vanadium molybdenum carbide (VMoC) (space group P4/nmm) by DFT (r2SCAN) => enthalpy of formation -0.29 eV atom⁻¹
PtGa₂SiS₆ (space group P2₁/c) by r2SCAN+rVV10 => enthalpy of formation -0.72 eV atom⁻¹
ZnRh2O5 (space group Cc) by DFT (r2SCAN) => enthalpy of formation -1.03 eV atom⁻¹
manganese aluminum germanide (Mn₂AlGe₂) (space group C2/m) by DFT (r2SCAN) => enthalpy of formation -0.08 eV atom⁻¹
intermetallic WRuIr₂ (space group Cmcm) by DFT (r2SCAN) => enthalpy of formation -0.36 eV atom⁻¹
niobium iron cobalt antimonide (Nb₄Fe₃CoSb₄) (space group P4̄3m) by DFT (r2SCAN) => enthalpy of formation -0.24 eV atom⁻¹
ZrTi₂Fe₂Rh₃Sn₃ (space group P3m1) by DFT (r2SCAN) => enthalpy of formation -0.56 eV atom⁻¹
cobalt molybdenum fluoride (CoMoF₇) (space group P1̄) by HSE06+D3 => enthalpy of formation -2.49 eV atom⁻¹